BaNi2Sb2 [P21/m] | r2SCAN | wavelength (dip in reflectance) 540 nm | reflectance (dip in reflectance) 31 %
Y3IrAgAuIn3 [P-6] | r2SCAN | wavelength (dip in reflectance) 440 nm | reflectance (dip in reflectance) 47 %
ThB2C [R-3m] | r2SCAN | wavelength (dip in reflectance) 740 nm | reflectance (dip in reflectance) 43 %
In1 Pt2 Sc2 [Immm, #71] | r2SCAN | wavelength (dip in reflectance) 390 nm | reflectance (dip in reflectance) 40 %
Cu1 Hf1 Pd1 Rh1 [F-43m, #216] | r2SCAN | wavelength (dip in reflectance) 490 nm | reflectance (dip in reflectance) 47 %
molybdenum tetraphosphide [C2/c, #15] | r2SCAN | wavelength (dip in reflectance) 440 nm | reflectance (dip in reflectance) 41 %
Al2 Au1 Rh1 [P4/mmm, #123] | r2SCAN | wavelength (dip in reflectance) 610 nm | reflectance (dip in reflectance) 47 %
ZnPtRh2O6 [Cmmm] | r2SCAN | wavelength (dip in reflectance) 720 nm | reflectance (dip in reflectance) 19 %